According to GGA-PBEsol, the (010) surface of Al2GaAs3 (Imm2) (18.3 Å film) has an electron affinity χ of 4.26 eV. According to GGA-PBE, InAl₃N₂AsP (Pm, monoclinic) has an enthalpy of formation of -0.46 eV atom⁻¹. According to GGA-PBE, a neutral vacancy on the aluminum sublattice (next to 6 Al and 8 Ru) in Ru₂Al₃ (I4/mmm, tetragonal) (45-atom simulation cell) has a density of states within about 0.4 eV of the Fermi energy of 0.403 states/eV per atom. According to GGA-PBE, ZrTiFe₂H₂(010) surface (Amm2, orthorhombic) (9.0 Å slab) has a film thickness (nucleus to nucleus) of 8.077 Å and a smallest interatomic separation of 1.603 Å. At the GGA-PBE level, Mn₃Sn (P6₃/mmc, hexagonal) (remark: doubtful) shows a density of states within about 0.2 eV of the Fermi energy of 0.845 states/eV per atom and an electron spin polarization in an energy window around EF of 0.83 %. At the GGA-PBEsol level, a freestanding sheet of boron monophosphide (BP) (P6₃/mmc, hexagonal) (1 monolayer) shows a VBM depth below vacuum of 5.17 eV. At the GGA-PBE level, zinc-blende InSb (F-43m) shows a cell parameter a of 6.636 Å, a calculated density of 5.376 g/cm3, an average distance from each atom to its closest neighbor of 2.874 Å and a smallest interatomic separation of 2.874 Å. When it is measured, a = 6.479 Å (298 K) and the density is 5.789 g/cm³ (single crystal, 293 K). At the r2SCAN meta-GGA level, PdNiGe(001) surface (P4/nmm, tetragonal) (12.4 Å slab) shows a work function Φ of 4.39 eV.